{"compound": "CdZnSb3I", "space_group": "Cc", "method": "PET-MAD-S 1.6+D3(BJ) (machine-learned potential)", "G_VRH [GPa]": 17.20, "VRH Young's modulus [GPa]": 43.43, "VRH Poisson's ratio": 0.263, "polycrystalline P-wave velocity [km s⁻¹]": 2.975, "transverse elastic wave velocity in the polycrystal [km s⁻¹]": 1.688, "θD from the mean sound velocity [K]": 178.4}
{"compound": "(112̄0) Mo1 Na1 O1 S1 surface", "space_group": "R3m, No. 160", "system": "slab thickness = 4.6 Å", "method": "PET-MAD-S 1.6 (machine-learned potential)", "remark": "doubtful: the cells may differ in a second way, such as a distortion that only some of them made, so their differences needn't come from the stated change", "specific surface energy [J m-2]": 0.5}
{"compound": "(112̄0) Mg1 S3 Zn2 surface", "space_group": "R3m, No. 160", "system": "slab thickness = 5.8 Å", "method": "HSEsol", "ionization potential [eV]": 6.9}
{"compound": "Sc2AlN3", "space_group": "C2/c", "system": "(010) surface, 13.9 Å film", "method": "vdW-DF-cx", "ionization potential [eV]": 3.8}
{"compound": "Al3 N8 Sc5", "space_group": "Cmm2, No. 35", "system": "neutral vacant Sc site (VSc) (site 3 of 4), 32-atom supercell", "method": "LAK", "remark": "doubtful: the moment doesn't fit the electron count, so bands are partly filled on this k-mesh", "cell spin magnetic moment [Bohr magnetons]": 2.051, "largest atomic spin magnetic moment [Bohr magnetons]": 0.272}
{"compound": "C7 Ge3 Si2", "space_group": "Cm, No. 8", "method": "PET-MAD-S 1.6 (machine-learned potential)", "mean atomic volume [Å3/atom]": 12}
{"compound": "(001) MnP-type CrP surface", "system": "slab thickness = 5.9 Å", "method": "GGA-PBEsol", "remark": "doubtful", "average nearest-neighbor distance [Å]": 2.267, "film thickness (nucleus to nucleus) [Å]": 4.988, "minimum atomic pair distance r_min [Å]": 2.256}
{"compound": "Al2 C1 S1", "space_group": "R3m, No. 160", "method": "GGA-PBE", "formation energy per atom [eV atom⁻¹]": -0.5}
{"compound": "ZrMoS3Te", "space_group": "P3m1", "system": "I substituting for S (site 3 of 6), 5.56% I", "method": "PBE+D3(BJ)", "electronic DOS in a window of about ±0.4 eV centered on the Fermi energy [states/eV per atom]": 0.240}
{"compound": "(101̄0) Ga1 N3 Sc2 surface", "space_group": "P3̄m1, No. 164", "system": "slab thickness = 8.2 Å", "method": "GGA-PBE", "average nearest-neighbor distance [Å]": 2.032, "film thickness (nucleus to nucleus) [Å]": 7.120, "minimum atomic pair distance r_min [Å]": 1.913}
{"compound": "TaVO5", "space_group": "P21/m", "system": "(010) surface, 3.7 Å film", "method": "r²SCAN", "specific surface energy [J m-2]": 0.6}
{"compound": "(001) Hf1 O4 Ti1 surface", "space_group": "P2/c, No. 13", "system": "slab thickness = 7.6 Å", "method": "GGA-PBEsol", "calculated band gap [eV]": 2.3, "measured": "Hf1 O4 Ti1 (orthorhombic, Pbcn): optical gap = 3.42 eV (film, annealed, indirect allowed transition, XPS Hf:Ti 0.38:0.62, optical absorption)"}
{"compound": "(111) fluorite-type PtAl₂ surface", "space_group": "Fm3̄m, No. 225", "system": "slab thickness = 10.2 Å", "method": "PET-OMAD-S (machine-learned potential)", "specific surface energy [J m-2]": 1.2}
{"compound": "(112̄0) Al1 In1 N4 Sc2 surface", "space_group": "R3̄m, No. 166", "system": "slab thickness = 6.3 Å", "method": "DFT-LDA", "remark": "doubtful: it includes the strain energy of another functional's geometry", "specific surface energy [J m-2]": 2.5}
{"compound": "Nb1 O8 Ta1 Y2", "space_group": "C2, No. 5", "system": "neutral native O interstitial (Oᵢ), 24 atoms per supercell, pure elements as reference", "method": "SevenNet-l3i5 (machine-learned potential)", "E_form [eV]": 2.0}
{"compound": "SnO", "space_group": "Pmn21", "method": "HSEsol", "calculated band gap [eV]": 2.1, "measured": "SnO (P4/nmm): band gap = 0.7 eV"}